First-principles data

InGaZnO4 in a low-density amorphous state at 4.75 g/cm³, Ga atom (with a share of the trapped electrons; neighbours O at 1.89, 1.93 and 1.94 Å; nearest metal Zn at 2.82 Å; 1.9 Å from the defect) at an O vacancy (charge 0; the missing O was bonded to 2 In, 1 Ga and 1 Zn; nearest metals Zn at 1.8 Å, Ga at 1.9 Å, In at 2.6 Å, In at 2.6 Å and Ga at 3.3 Å)
functional: DFT (r2SCAN)
remark: a learned potential made the glass
gain ΔN_s in sphere-integrated s-state occupation, referenced to the same atom in the defect-free system: 0.11